DFT results

Task: estimate the transition-state theory on rev-vdW-DF2//r2SCAN+rVV10 result for the reaction HfCl4 → HfCl3* + Cl* at a full inhibitor layer of CF3COOH (bound by CF3COOH → C2O2F3* + ½ H2; 6.1 per nm²), less one molecule per cell, on bare Cu(111) slab (A = 1.48 nm², P = 10 Pa) (remark: not checked against measurements; from a constrained structure, not a true saddle; the inhibitors move aside, over an unknown barrier; the top may be a constrained point on the way into the layer; with estimated vibrations).
Answer: Arrhenius activation energy of the reaction from the adsorbed state (250 °C) 0.57 eV, log10 of the rate constant of the reaction from the adsorbed state in s⁻¹ (250 °C) 8.5, log10 of the reverse rate constant in s⁻¹ (250 °C) 3.1 and log10 of the forward rate per site in s⁻¹, ignoring the reverse reaction (250 °C) -0.3

Q: What does r2SCAN with semicore states give for an O atom (bonded to 2 In and 2 Zn at 2.03 to 2.20 Å) in amorphous In-Ga-Zn oxide (In:Ga:Zn = 4:2:3) (defect-free, quenched sample 5) (remark: such values missed their lab check; a learned potential made the glass)?
A: The quadrupole coupling C_Q of ¹⁷O is -1.81 MHz.